Calculated properties

- MoS2, Mo primary knock-on atom (PKA), 2H phase, S coordination 6, 150 atoms, 0 K, r2SCAN+rVV10 a and c, recoil ~3° from the direction opposite one bond, 42° from the nearest bond, polar angle 47° from c, impact parameter 1.3 Å relative to the S atom 3.8 Å ahead, one trajectory, recoil energy 27.1 eV: r2SCAN molecular dynamics number of molybdenum vacancies remaining 1, number of sulfur vacancies remaining 0.00, number of surviving interstitials, off-site atoms and antisites 1, number of replacement atoms (excluding antisites) 0.00, final displacement of the primary knock-on atom 3.0 Å